Simulation summary

ordered In0.8Al0.2P0.4As0.6 in I-4m2, (100) surface plane, t_film = 8.4 Å | DFT (PBEsol) | conduction band minimum below the vacuum level 3.99 eV
ordered LiCl0.75Br0.25 in C2/m, (010) surface plane, t_film = 5.5 Å | DFT (r2SCAN) | conduction band minimum below the vacuum level 1.35 eV